crystal & symmetry & system & theory & result & observed \\
\hline
Ti & Fddd & - & HSE06 & calculated bandgap energy 0.0 eV & Ti (P63/mmc): band gap 0 eV (a metal, no gap) \\
PbCuCs$_2$F$_6$ & Fm$\bar{3}$m, No. 225 & on the lattice of Cs2AgPbF6 & r2SCAN & ⟨d$_{NN}$⟩ 2.374 angstrom; average Cu-site bond length (6 nearest neighbors) 2.101 angstrom & - \\